Relaxed structures from a DFT study of a P vacancy near the interface of pseudomorphic In0.5Ga0.5P on GaAs(001)

They can include metastable forms and reference structures, such as a clean host or a free molecule. Learned potentials proposed many of the starting structures, and made any amorphous part.

A periodic cell (As96Ga152In40P95, charge -3), relaxed in HSE06:
383
Lattice="11.3359 11.3359 0 -11.3359 11.3359 0 0 0 33.8213" pbc="T T T"
Ga -2.815 2.814 0.586
Ga -5.64 5.641 0.622
Ga 0.015 5.643 0.619
Ga -8.487 8.487 0.59
Ga -2.811 8.472 0.589
Ga 2.842 8.484 0.594
Ga -11.325 11.324 0.619
Ga -5.655 11.319 0.622
Ga 0.023 11.3 0.629
Ga 5.677 11.32 0.629
Ga 2.855 14.141 0.604
Ga -8.491 14.155 0.587
Ga -2.822 14.153 0.598
Ga -5.663 16.99 0.626
Ga 0.012 16.99 0.632
Ga -2.826 19.826 0.597
As 1.415 1.426 2.036
As -1.396 4.215 2.038
As -4.245 7.086 2.038
As 1.413 7.089 2.038
As 7.079 7.094 2.039
As -7.063 9.884 2.037
As -1.394 9.875 2.04
As 4.266 9.885 2.04
As 1.422 12.746 2.043
As -4.252 12.758 2.039
As 7.085 12.763 2.037
As 4.279 15.549 2.04
As -7.069 15.553 2.038
As -1.397 15.553 2.042
As 1.419 18.431 2.039
As -1.397 21.225 2.038
Ga -2.821 5.652 3.433
Ga 2.841 5.656 3.432
Ga -8.494 11.326 3.427
Ga -2.824 11.32 3.429
Ga 2.845 11.319 3.442
Ga 8.51 11.326 3.431
Ga -2.828 16.993 3.431
Ga 2.847 16.991 3.428
Ga 0.009 2.822 3.472
Ga -5.656 8.487 3.468
Ga 0.011 8.485 3.477
Ga 5.673 8.491 3.474
Ga -5.661 14.159 3.471
Ga 0.011 14.152 3.469
Ga 5.681 14.156 3.476
Ga 0.008 19.829 3.47
As -4.239 4.25 4.881
As 1.426 4.251 4.88
As -1.416 7.067 4.882
As 4.249 7.07 4.88
As -9.909 9.921 4.876
As -4.24 9.917 4.876
As 1.426 9.915 4.884
As 7.093 9.921 4.878
As -7.086 12.738 4.876
As -1.417 12.735 4.877
As 4.254 12.737 4.883
As 9.919 12.739 4.879
As -4.243 15.587 4.878
As 1.429 15.585 4.874
As -1.418 18.407 4.876
As 4.253 18.405 4.876
Ga -2.829 2.828 6.298
Ga -5.663 5.662 6.298
Ga 0.005 5.661 6.303
Ga -8.497 8.497 6.291
Ga -2.83 8.495 6.296
Ga 2.838 8.494 6.301
Ga -11.332 11.331 6.298
Ga -5.664 11.33 6.295
Ga 0.003 11.329 6.3
Ga 5.673 11.33 6.303
Ga -8.498 14.164 6.295
Ga -2.83 14.164 6.292
Ga 2.839 14.164 6.295
Ga -5.665 16.998 6.299
Ga 0.004 16.998 6.293
Ga -2.83 19.833 6.295
As 1.416 1.418 7.72
As -1.416 4.248 7.724
As -4.252 7.085 7.721
As 1.416 7.084 7.725
As 7.084 7.086 7.72
As -7.085 9.917 7.717
As -1.417 9.915 7.721
As 4.251 9.916 7.724
As -4.253 12.753 7.717
As 1.416 12.753 7.72
As 7.085 12.754 7.724
As -7.085 15.584 7.721
As -1.417 15.585 7.716
As 4.251 15.585 7.72
As 1.416 18.422 7.715
As -1.417 21.253 7.72
Ga 0 2.834 9.144
Ga -2.836 5.669 9.144
Ga 2.833 5.667 9.146
Ga -5.67 8.504 9.139
Ga -0.002 8.503 9.145
Ga 5.668 8.502 9.145
Ga -8.502 11.336 9.141
Ga -2.838 11.337 9.139
Ga 2.832 11.338 9.145
Ga 8.502 11.337 9.144
Ga -5.669 14.17 9.141
Ga -0.002 14.172 9.139
Ga 5.666 14.172 9.144
Ga -2.834 17.004 9.141
Ga 2.832 17.007 9.138
Ga 0 19.838 9.14
As -1.421 1.424 10.565
As -4.258 4.256 10.564
As 1.411 4.254 10.565
As -7.091 7.094 10.559
As -1.424 7.093 10.565
As 4.247 7.091 10.565
As -9.925 9.923 10.561
As -4.259 9.924 10.56
As 1.409 9.925 10.566
As 7.08 9.923 10.564
As -7.089 12.759 10.562
As -1.425 12.762 10.558
As 4.245 12.762 10.565
As -4.256 15.59 10.561
As 1.41 15.595 10.557
As -1.421 18.428 10.561
Ga -0.004 0.007 11.987
Ga -2.84 2.842 11.991
Ga 2.829 2.84 11.991
Ga -5.677 5.68 11.984
Ga -0.007 5.675 11.987
Ga 5.663 5.673 11.987
Ga -8.508 8.51 11.989
Ga -2.845 8.511 11.989
Ga 2.827 8.51 11.99
Ga 8.499 8.509 11.989
Ga -5.675 11.342 11.986
Ga -0.013 11.347 11.984
Ga 5.662 11.345 11.986
Ga -2.841 14.176 11.989
Ga 2.825 14.185 11.986
Ga -0.004 17.013 11.985
As 1.412 1.421 13.406
As -1.434 4.272 13.406
As 4.237 4.269 13.406
As -4.263 7.095 13.405
As 1.411 7.089 13.405
As 7.083 7.087 13.403
As -7.101 9.94 13.406
As -1.439 9.942 13.404
As 4.235 9.94 13.404
As 9.906 9.939 13.405
As -4.257 12.756 13.404
As 1.401 12.769 13.398
As 7.079 12.758 13.406
As -1.431 15.606 13.402
As 4.232 15.614 13.403
As 1.412 18.427 13.405
Ga -0.011 2.848 14.814
Ga -2.851 5.686 14.85
Ga -5.684 8.519 14.819
Ga -0.017 8.517 14.806
Ga 5.66 8.514 14.808
Ga 2.813 11.361 14.836
Ga -5.68 14.179 14.814
Ga -0.015 14.19 14.821
Ga 5.655 14.191 14.807
Ga -0.006 19.855 14.815
Ga 2.822 5.68 14.854
Ga -8.513 11.35 14.857
Ga -2.852 11.349 14.859
Ga 8.493 11.351 14.854
Ga -2.84 17.015 14.851
Ga 2.824 17.025 14.858
As -1.421 1.457 16.247
As 1.391 4.248 16.246
As -1.429 7.129 16.239
As 4.252 7.121 16.239
As 1.385 9.93 16.226
As 7.062 9.913 16.241
As -7.092 12.792 16.25
As 4.233 12.8 16.227
As -4.271 15.58 16.239
As 7.054 15.591 16.242
As -1.417 18.458 16.241
As -7.098 7.135 16.257
As -4.288 9.923 16.257
As -1.428 12.791 16.25
As 1.391 15.595 16.253
As 1.392 21.256 16.25
Ga 5.64 11.363 17.631
Ga -0.012 0.028 17.669
Ga -2.851 2.862 17.688
Ga 2.814 2.851 17.701
Ga -5.688 5.694 17.66
Ga -0.025 5.689 17.651
Ga 5.658 5.678 17.654
Ga -8.522 8.537 17.715
Ga -2.856 8.523 17.692
Ga 2.816 8.537 17.661
Ga 8.497 8.52 17.689
Ga -5.7 11.358 17.682
Ga -0.021 11.351 17.66
Ga -2.861 14.183 17.7
Ga 2.82 14.196 17.691
Ga -0.007 17.044 17.672
P 1.452 7.054 18.935
P 7.099 12.695 18.943
P -1.493 4.359 18.975
P 4.182 4.356 18.972
P -4.221 7.032 18.982
P -7.185 10.047 19.017
P -1.497 10.022 18.986
P 4.181 10.022 18.957
P 9.846 10.023 18.975
P -9.883 12.698 18.991
P -4.235 12.702 19.002
P 1.461 12.686 18.975
P -1.48 15.684 18.969
P 4.173 15.7 18.985
P -4.203 18.352 18.968
P 1.44 18.396 19.013
In -0.018 2.866 20.424
Ga -2.858 5.692 20.427
Ga 2.801 5.718 20.379
In -5.696 8.534 20.405
In -0.023 8.507 20.397
In 5.659 8.527 20.381
Ga 2.826 11.346 20.418
Ga -2.871 11.353 20.432
Ga 8.467 11.372 20.393
In -5.745 14.174 20.45
In -0.011 14.187 20.393
In 5.662 14.198 20.395
Ga -2.836 17.017 20.413
Ga 2.815 17.049 20.433
Ga -8.547 11.388 20.5
In 0 19.938 20.468
P -4.146 4.263 21.819
P 1.536 4.325 21.759
P -1.562 7.116 21.822
P 4.125 7.118 21.788
P -4.174 9.942 21.84
P 1.54 9.901 21.808
P 7.207 9.91 21.796
P -1.55 12.78 21.812
P 4.123 12.777 21.808
P 9.721 12.794 21.761
P -4.125 15.577 21.797
P 1.533 15.586 21.815
P -1.55 18.454 21.806
P 4.08 18.498 21.837
P -9.886 10.05 21.942
P -7.323 12.859 21.91
In -0.069 5.606 23.247
In -5.687 5.711 23.206
In 5.697 5.706 23.2
Ga -2.869 8.509 23.242
Ga 2.824 8.48 23.249
In -0.008 11.332 23.209
In 5.685 11.349 23.218
In -5.759 11.375 23.241
Ga -2.849 14.176 23.25
Ga 2.835 14.18 23.243
In -0.005 17.034 23.221
Ga -2.786 2.896 23.267
Ga 8.498 8.51 23.257
Ga -8.542 8.599 23.28
In -0.089 0.262 23.429
Ga 2.649 2.96 23.406
P 4.217 4.319 24.622
P 1.538 7.037 24.626
P -1.527 9.912 24.638
P 4.142 9.919 24.628
P 9.772 9.905 24.632
P -4.145 12.747 24.642
P 1.531 12.745 24.636
P 7.227 12.744 24.628
P -1.53 15.598 24.64
P 4.143 15.596 24.638
P -4.125 18.424 24.645
P -1.366 4.067 24.736
P -4.138 7.077 24.654
P -7.286 10.013 24.721
P 1.525 18.437 24.652
In 0.986 2.039 25.287
Ga -2.75 5.565 25.95
In -5.703 8.534 26.028
In 0.013 8.459 26.032
Ga -2.836 11.325 26.047
Ga 2.842 11.324 26.05
In 5.698 14.159 26.033
Ga 2.838 17.013 26.049
Ga 2.849 5.603 26.065
In 5.674 8.5 26.058
Ga 8.571 11.364 26.09
In -5.684 14.171 26.059
In 0.001 14.171 26.051
Ga -2.831 17.01 26.067
In 0.005 19.888 26.065
Ga -8.662 11.485 26.174
P 1.523 4.004 27.23
P -1.335 1.502 27.259
P -4.089 4.225 27.442
P -1.503 7.009 27.43
P 4.141 7.067 27.464
P -4.111 9.888 27.467
P 1.534 9.902 27.457
P 7.208 9.923 27.467
P -7.099 12.717 27.545
P -1.523 12.738 27.468
P 4.151 12.74 27.459
P -4.125 15.582 27.476
P 1.536 15.588 27.47
P -1.517 18.42 27.474
P 4.16 18.397 27.474
P -9.784 9.862 27.559
Ga -2.721 2.736 28.735
In 0.066 5.477 28.71
Ga -2.793 8.441 28.826
In 11.295 11.366 28.82
Ga -8.474 14.171 28.803
In -5.623 5.628 28.857
Ga 2.836 8.467 28.856
Ga 8.506 8.505 28.866
In -5.598 11.306 28.934
In 0.01 11.314 28.886
In 5.679 11.318 28.894
Ga -2.822 14.163 28.87
Ga 2.849 14.158 28.855
In -5.664 16.997 28.894
In 0.008 17.005 28.899
Ga 2.84 19.784 28.898
P -1.513 4.184 30.237
P 1.527 7.003 30.213
P 4.136 4.218 30.293
P -4.1 7.071 30.283
P -7.181 9.869 30.307
P -1.525 9.864 30.284
P 4.123 9.881 30.293
P 9.809 9.899 30.291
P -9.77 12.748 30.258
P -4.07 12.753 30.336
P 1.553 12.754 30.293
P 7.255 12.756 30.256
P -1.525 15.559 30.307
P 4.152 15.55 30.289
P -4.115 18.427 30.302
P 1.56 18.389 30.341
Ga -2.791 5.621 31.64
In 0.026 2.804 31.674
Ga 2.841 5.649 31.665
In 0.028 8.431 31.662
In -5.64 8.47 31.713
In 5.674 8.489 31.715
Ga -8.494 11.325 31.659
Ga -2.791 11.305 31.701
Ga 2.843 11.314 31.686
Ga 8.51 11.319 31.672
In 5.708 14.137 31.685
In -5.658 14.153 31.707
In 0.015 14.152 31.721
Ga -2.825 16.994 31.693
Ga 2.857 16.961 31.706
In 0.009 19.834 31.707
P -4.168 4.311 33.111
P 1.483 4.311 33.118
P -1.456 6.969 33.112
P 4.196 6.986 33.124
P -9.845 9.989 33.125
P -4.172 9.976 33.134
P 1.476 9.959 33.107
P 7.149 9.99 33.131
P -1.444 12.647 33.146
P -7.129 12.651 33.124
P 4.214 12.654 33.12
P 9.879 12.656 33.116
P 1.49 15.639 33.149
P -4.185 15.653 33.133
P -1.459 18.328 33.134
P 4.218 18.312 33.137
